Calculated properties

Formula  Space group  Method  Remark  Result
Bi2S3  P21/c  DFT (LDA)  -  directionally averaged hole effective mass (harmonic mean) 0.422 m_e
MgAuB4  P6/mmm  DFT-r2SCAN  doubtful  c-axis length 7.269 angstrom